First-principles data

According to PET-MAD, Cr3B2(201) surface (P4/mbm) has a ΔE_ads of undissociated N2 (relaxed and computed with an ML potential) of -0.65 eV.

At the PET-MAD level, Ho4PdGa12(100) surface (Im-3m) shows a ΔE_ads of undissociated N2 (relaxed and computed with an ML potential) of -0.45 eV.

According to PET-MAD, Na2MnAs2(010) surface (Ibam) has a ΔE_ads of undissociated N2 (relaxed and computed with an ML potential) of -0.06 eV.

At the PET-MAD level, PuNi2Ga(001) surface (Pmma) shows a ΔE_ads of undissociated N2 (relaxed and computed with an ML potential) of -0.45 eV.